HSE06@PBE gives In2Al2SSe3 [P3m1] a calculated band-gap energy of 1.70 eV.
DFT (LDA) gives Mo2SSe2Te [Pm] (remark: doubtful: it includes the strain energy of another functional's geometry) a formation energy per atom of -0.69 eV per atom.
MACE-MPA-0+D3(BJ) (machine-learned potential) predicts that an isolated sheet of Ga2TeSe (bilayer, 0° twist, Te atop Ga) has an adhesion energy between the two layers of 0.343 J m⁻².
PBE+D3 predicts that GaAlP2 [R3m] has a V/N of 20.6 A^3/atom.
DFT-PBEsol predicts that antiperovskite Mn3GaC has a formation energy per atom of -0.19 eV per atom.
SevenNet-l3i5 (machine-learned potential) gives Hg2Zn2TeSSe2 [R3m] (m/n superlattice, m = 1, n = 1) a polycrystalline shear modulus in the Voigt-Reuss-Hill approximation of 14.65 GPa, an isotropic Young's modulus in the Voigt–Reuss–Hill (VRH) scheme of 39.61 GPa, an elastic stiffness c11 of 63.97 GPa, an elastic stiffness c12 of 31.94 GPa, an elastic stiffness c13 of 32.84 GPa and an elastic stiffness c33 of 81.52 GPa.
MACE-MPA-0+D3(BJ) (machine-learned potential) predicts that wurtzite GaAs [P63mc] has a polycrystalline shear modulus in the Voigt-Reuss-Hill approximation of 34.67 GPa, an isotropic Young's modulus in the Voigt–Reuss–Hill (VRH) scheme of 90.35 GPa, an elastic stiffness c11 of 123.8 GPa, an elastic stiffness c12 of 57.83 GPa, an elastic stiffness c13 of 41.01 GPa and an elastic stiffness c33 of 161.7 GPa. When GaAs (F-43m) is measured, the Young's modulus is 116 GPa. When GaAs (phase not stated) is measured, the shear modulus is 46.6 GPa (isotropic average).
PBE+D2 predicts that an isolated sheet of MoSe2 (bilayer, 180° twist, Se above a hollow site) has an adhesion energy between the two layers of 0.336 J m⁻².